First-principles data

We ran vdW-DF2 on S substituting for As (site 4 of 4) in In2GaPAs2 in Pm, No. 6 (1 of 8 replaced) (remark: doubtful: it includes the strain energy of another functional's geometry) and found that its substitution energy is -0.82 eV.

We ran r2SCAN on Al substituting for Ga (next to 1 As and 3 Sb) in InGa3As3Sb in P3m1 (1 in 12) and found that its substitution energy is -0.12 eV.

We ran r2SCAN+rVV10 on O substituting for F in Rb2NbF6 in P-3m1, No. 164 (1 of 18 replaced) (remark: doubtful: the cells may differ in a second way, such as a distortion that only some of them made, so their differences needn't come from the stated change) and found that its substitution energy is -1.00 eV.

We ran HSE06 on Cd substituting for In (site 1 of 3) in ordered In0.375Ga0.625As in Pm, No. 6 (1 of 6 replaced) (remark: doubtful: it includes the strain energy of another functional's geometry) and found that its substitution energy is 1.17 eV.

When Y substituting for La in La2ZrO5 in Cmcm, No. 63 (1 of 8 replaced) is calculated with r2SCAN+rVV10, the substitution energy is -0.40 eV.

We ran PBEsol on As substituting for S in SrCuSF in P4/nmm, No. 129 (1 of 8 replaced) and found that its substitution energy is 1.66 eV.

When Cl substituting for S (site 1 of 8) in BeCdZn2S4 in Cm, No. 8 (1 of 16 replaced) is calculated with HSE06 (remark: doubtful: it includes the strain energy of another functional's geometry), the substitution energy is 1.46 eV.

We ran PET-OMat-S (machine-learned potential) on Sc substituting for Ag in 3R-silver indium oxide (1 of 7 replaced) and found that its substitution energy is -2.51 eV.

When Se substituting for O (site 1 of 2) in 9R-barium ruthenium trioxide in R-3m, No. 166 (1 of 18 replaced) is calculated with r2SCAN+D3(BJ)-ATM (remark: doubtful: it includes the strain energy of another functional's geometry), the substitution energy is 3.97 eV.

We ran PBEsol on Zr substituting for Sc in Sc2Hf2Co3 in R-3m, No. 166 (1 of 8 replaced) and found that its substitution energy is 0.20 eV.

When Fe substituting for Si in chalcopyrite magnesium silicon arsenide in I-42d, No. 122 (1 of 8 replaced) is calculated with PET-OMat-S (machine-learned potential), the substitution energy is 1.57 eV.

We ran PET-OMat-S (machine-learned potential) on Ga substituting for Ge (next to 2 Ge and 6 Sc) in ScGe2 (scandium digermanide) in Cmcm, No. 63 (1 of 36 replaced) and found that its substitution energy is 0.31 eV.

We ran optB88-vdW on Zr substituting for Hf in HfTaB4 in P6/mmm (1 in 4) (remark: doubtful: it includes the strain energy of another functional's geometry) and found that its substitution energy is 0.17 eV.

When Cl substituting for Se (3-fold site) in SrMo6Se8 in R-3 (1 in 16) is calculated with HSE06, the substitution energy is -0.77 eV.

When Y substituting for Te in γ-tellurium(IV) oxide in P2_12_12_1, No. 19 (1 of 8 replaced) is calculated with r2SCAN, the substitution energy is -5.93 eV.

We ran PBEsol on Ga substituting for Sn in MgAg2SnSe4 in I-4, No. 82 (1 of 4 replaced) and found that its substitution energy is 0.03 eV.

We ran vdW-DF on Fe substituting for Zn (site 3 of 4) in MgZn2O3 in Amm2, No. 38 (1 of 8 replaced) (remark: doubtful: it includes the strain energy of another functional's geometry) and found that its substitution energy is 1.16 eV.

When Ir substituting for Ta in α-Ta2C in P-3m1 (1 in 18) is calculated with HSE06 (remark: doubtful: it includes the strain energy of another functional's geometry), the substitution energy is 2.12 eV.

We ran optB88-vdW on Al substituting for Nb (5-fold site) in γ-Nb4N3 in I4/mmm, No. 139 (1 of 20 replaced) (remark: doubtful: it includes the strain energy of another functional's geometry) and found that its substitution energy is 0.73 eV.

We ran SOGGA11 on Pt substituting for Si (next to 3 Co and 6 Ti) in TiCoSi in P-62m, No. 189 (1 of 9 replaced) (remark: doubtful: it includes the strain energy of another functional's geometry) and found that its substitution energy is 0.66 eV.

We ran r2SCAN on La substituting for Ca in Ba7Ca in Fm-3m (1 in 4) and found that its substitution energy is 0.71 eV.

We ran PBEsol on Cd substituting for Ag in La4Au3Ag in Pm, No. 6 (1 of 4 replaced) and found that its substitution energy is 0.12 eV.

We ran HSE06 on Pb substituting for In in PdNi4In in F-43m, No. 216 (1 of 4 replaced) (remark: doubtful: it includes the strain energy of another functional's geometry) and found that its substitution energy is 0.96 eV.

When Al substituting for B (6-fold site) in Ru2B3 in P6_3/mmc, No. 194 (1 of 24 replaced) is calculated with PBEsol, the substitution energy is 1.74 eV.